Calculated properties

Hg substituting for Na in NaIO2F2 (Cmcm) (1 in 4) was studied in DFT-PBEsol, where its computed maximum bandgap in the neighbourhood of the Fermi energy equals 2.232 eV and its computed ε(lowest unoccupied) − ε(highest occupied) equals 0.047 eV.